compound	symmetry	method	volume [Å³/atom]
KMg4P3	R-3m	PET-MAD-S 1.6 (machine-learned potential)	23.2
CdZn3S2Se2	Pm	DFT-HSE06	22.9